r2SCAN+rVV10 gives Ba5Hg3O [P4/nmm] a shear elastic modulus of 15 GPa and a Young's modulus (Y) of 38 GPa.

r²SCAN predicts that hexagonal La2O2S [P-3m1] has a shear elastic modulus of 53 GPa and a Young's modulus (Y) of 135 GPa.

r²SCAN gives MgNiAl2 [P4/mmm] a shear elastic modulus of 38 GPa and a Young's modulus (Y) of 101 GPa.

r2SCAN+rVV10 gives Rb2CdZn5O7 [Pmn2_1] a shear elastic modulus of 39 GPa and a Young's modulus (Y) of 103 GPa.

GGA-PBEsol gives Pd8InB [P3m1] a shear elastic modulus of 56 GPa and a Young's modulus (Y) of 152 GPa.

r²SCAN predicts that Mg3Ga8Al2Sn3P16 [P-42c] has a shear elastic modulus of 43 GPa and a Young's modulus (Y) of 110 GPa.

r2SCAN+D4 gives HgSbAs [R3m] a shear elastic modulus of 9 GPa and a Young's modulus (Y) of 23 GPa.

r2SCAN+U gives Ni18Co5O24 [P-3m1] a shear elastic modulus of 99 GPa and a Young's modulus (Y) of 256 GPa.

r²SCAN gives W2Be [I4/mcm] a shear elastic modulus of 171 GPa and a Young's modulus (Y) of 427 GPa.

r2SCAN+rVV10 predicts that K4LiMg2GaAs4 [I-42m] has a shear elastic modulus of 19 GPa and a Young's modulus (Y) of 48 GPa.

r²SCAN gives Ce7Y2Pt2Pa2O24 [Cm] a shear elastic modulus of 76 GPa and a Young's modulus (Y) of 201 GPa.

r²SCAN gives GdHf16Ta(CN2)9N18 [P3m1] a shear elastic modulus of 30 GPa and a Young's modulus (Y) of 85 GPa.

r²SCAN predicts that Na2Lu4Si7CP2N16 [Cm] has a shear elastic modulus of 104 GPa and a Young's modulus (Y) of 262 GPa.

r²SCAN gives Cu2In2Se3S [C2] a shear elastic modulus of 24 GPa and a Young's modulus (Y) of 65 GPa.

r²SCAN gives KMo2O5 [P2/m] a shear elastic modulus of 123 GPa and a Young's modulus (Y) of 304 GPa.

r2SCAN+rVV10 predicts that CeThO4 [I4_1/amd] has a shear elastic modulus of 86 GPa and a Young's modulus (Y) of 226 GPa.

r²SCAN predicts that HfTaV2Re2 [Imm2] has a shear elastic modulus of 101 GPa and a Young's modulus (Y) of 266 GPa.

r²SCAN predicts that Cu6IrO8 [P-1] has a shear elastic modulus of 43 GPa and a Young's modulus (Y) of 115 GPa.

r²SCAN gives BeGa2SiN4 [Pna2_1] a shear elastic modulus of 142 GPa and a Young's modulus (Y) of 349 GPa.

r²SCAN gives Bi9VO16 [P4/n] a shear elastic modulus of 30 GPa and a Young's modulus (Y) of 75 GPa.

r2SCAN+rVV10 gives InTeI [Pmn21] a shear elastic modulus of 7 GPa and a Young's modulus (Y) of 17 GPa.

r²SCAN predicts that Ca3Cd(O2)4 [P2] has a shear elastic modulus of 39 GPa and a Young's modulus (Y) of 105 GPa.

r2SCAN+U gives Na20CoMo9O40 [I-4] a shear elastic modulus of 33 GPa and a Young's modulus (Y) of 84 GPa.

r2SCAN+rVV10 predicts that Na2Al2Si2Te2Se5S [P-1] has a shear elastic modulus of 9 GPa and a Young's modulus (Y) of 25 GPa.